Formula & Case & Method & Remark & Result \\
\hline
isolated Ge⁰–Sr⁰ atom pair & lowest electronic state found, classical scattering by the repulsive part of the potential, by centre-of-mass energy & scalar-relativistic r2SCAN & not checked against measurements & elastic momentum-transfer cross section Q_m at 100 eV 4.42 Å²; elastic momentum-transfer cross section Q_m at 300 eV 2.66 Å²; elastic momentum-transfer cross section Q_m at 1000 eV 1.43 Å²; elastic momentum-transfer cross section Q_m at 3000 eV 0.757 Å² \\
an isolated pair of neutral N and Sc atoms & lowest electronic state found, classical scattering by the repulsive part of the potential, by centre-of-mass energy & scalar-relativistic ωB97M-V & not checked against measurements & elastic momentum-transfer cross section Q_m at 100 eV 1.97 Å² \\
an isolated pair of neutral F and La atoms & lowest electronic state found, classical scattering by the repulsive part of the potential, by centre-of-mass energy & scalar-relativistic MP2 & not checked against measurements & elastic momentum-transfer cross section Q_m at 100 eV 3.13 Å²; elastic momentum-transfer cross section Q_m at 300 eV 1.98 Å²; elastic momentum-transfer cross section Q_m at 1000 eV 0.999 Å² \\
isolated H⁰–Br⁰ atom pair & lowest electronic state found, classical scattering by the repulsive part of the potential, by centre-of-mass energy & scalar-relativistic CCSD(T) & not checked against measurements & elastic momentum-transfer cross section Q_m at 100 eV 0.921 Å²; elastic momentum-transfer cross section Q_m at 300 eV 0.404 Å²; elastic momentum-transfer cross section Q_m at 1000 eV 0.141 Å²; elastic momentum-transfer cross section Q_m at 3000 eV 0.0450 Å² \\
isolated Sc⁰–Rb⁰ atom pair & lowest electronic state found, classical scattering by the repulsive part of the potential, by centre-of-mass energy & scalar-relativistic r2SCAN & not checked against measurements & elastic momentum-transfer cross section Q_m at 100 eV 4.36 Å²; elastic momentum-transfer cross section Q_m at 300 eV 2.54 Å²; elastic momentum-transfer cross section Q_m at 1000 eV 1.26 Å²; elastic momentum-transfer cross section Q_m at 3000 eV 0.606 Å² \\
an isolated pair of neutral Ni and Te atoms & lowest electronic state found, classical scattering by the repulsive part of the potential, by centre-of-mass energy & scalar-relativistic Hartree-Fock & not checked against measurements & elastic momentum-transfer cross section Q_m at 100 eV 4.43 Å²; elastic momentum-transfer cross section Q_m at 300 eV 2.82 Å²; elastic momentum-transfer cross section Q_m at 1000 eV 1.53 Å²; elastic momentum-transfer cross section Q_m at 3000 eV 0.812 Å² \\
isolated Ni⁰–Pb⁰ atom pair & lowest electronic state found, classical scattering by the repulsive part of the potential, by centre-of-mass energy & scalar-relativistic CCSD(T) & not checked against measurements; less sure, as one determinant describes the pair poorly & elastic momentum-transfer cross section Q_m at 100 eV 4.71 Å²; elastic momentum-transfer cross section Q_m at 300 eV 3.04 Å² \\
an isolated pair of neutral Mg and Cr atoms & lowest electronic state found, classical scattering by the repulsive part of the potential, by centre-of-mass energy & scalar-relativistic CCSD(T) & not checked against measurements & elastic momentum-transfer cross section Q_m at 100 eV 3.02 Å²; elastic momentum-transfer cross section Q_m at 300 eV 1.65 Å²; elastic momentum-transfer cross section Q_m at 1000 eV 0.736 Å²; elastic momentum-transfer cross section Q_m at 3000 eV 0.334 Å² \\
isolated He⁰–Se⁰ atom pair & lowest electronic state found, classical scattering by the repulsive part of the potential, by centre-of-mass energy & scalar-relativistic ωB97M-V & not checked against measurements & elastic momentum-transfer cross section Q_m at 100 eV 1.37 Å²; elastic momentum-transfer cross section Q_m at 300 eV 0.678 Å²; elastic momentum-transfer cross section Q_m at 1000 eV 0.253 Å²; elastic momentum-transfer cross section Q_m at 3000 eV 0.0912 Å² \\
isolated Ni⁰–Ag⁰ atom pair & lowest electronic state found, classical scattering by the repulsive part of the potential, by centre-of-mass energy & scalar-relativistic MP2 & not checked against measurements; less sure, as one determinant describes the pair poorly & elastic momentum-transfer cross section Q_m at 100 eV 4.15 Å² \\
an isolated pair of neutral K and Sn atoms & lowest electronic state found, classical scattering by the repulsive part of the potential, by centre-of-mass energy & scalar-relativistic MP2 & not checked against measurements & elastic momentum-transfer cross section Q_m at 100 eV 4.69 Å²; elastic momentum-transfer cross section Q_m at 300 eV 2.73 Å²; elastic momentum-transfer cross section Q_m at 1000 eV 1.41 Å²; elastic momentum-transfer cross section Q_m at 3000 eV 0.693 Å² \\
an isolated pair of neutral Sr and Y atoms & lowest electronic state found, classical scattering by the repulsive part of the potential, by centre-of-mass energy & scalar-relativistic ωB97M-V & not checked against measurements & elastic momentum-transfer cross section Q_m at 100 eV 5.19 Å²; elastic momentum-transfer cross section Q_m at 300 eV 3.14 Å²; elastic momentum-transfer cross section Q_m at 1000 eV 1.62 Å²; elastic momentum-transfer cross section Q_m at 3000 eV 0.840 Å² \\
isolated B⁰–Si⁰ atom pair & lowest electronic state found, classical scattering by the repulsive part of the potential, by centre-of-mass energy & scalar-relativistic LDA & not checked against measurements & elastic momentum-transfer cross section Q_m at 100 eV 1.69 Å²; elastic momentum-transfer cross section Q_m at 300 eV 0.825 Å²; elastic momentum-transfer cross section Q_m at 1000 eV 0.333 Å²; elastic momentum-transfer cross section Q_m at 3000 eV 0.113 Å² \\
isolated Si⁰–Sr⁰ atom pair & lowest electronic state found, classical scattering by the repulsive part of the potential, by centre-of-mass energy & scalar-relativistic LDA & not checked against measurements & elastic momentum-transfer cross section Q_m at 100 eV 3.93 Å²; elastic momentum-transfer cross section Q_m at 300 eV 2.24 Å²; elastic momentum-transfer cross section Q_m at 1000 eV 1.06 Å²; elastic momentum-transfer cross section Q_m at 3000 eV 0.496 Å² \\
an isolated pair of neutral Al and Sb atoms & lowest electronic state found, classical scattering by the repulsive part of the potential, by centre-of-mass energy & scalar-relativistic ωB97M-V & not checked against measurements; the basis may hold a barely bound electron too tightly & elastic momentum-transfer cross section Q_m at 3000 eV 0.565 Å² \\
isolated V⁰–Y⁰ atom pair & lowest electronic state found, classical scattering by the repulsive part of the potential, by centre-of-mass energy & scalar-relativistic ωB97M-V & not checked against measurements & elastic momentum-transfer cross section Q_m at 100 eV 3.87 Å²; elastic momentum-transfer cross section Q_m at 300 eV 2.43 Å²; elastic momentum-transfer cross section Q_m at 1000 eV 1.31 Å²; elastic momentum-transfer cross section Q_m at 3000 eV 0.649 Å² \\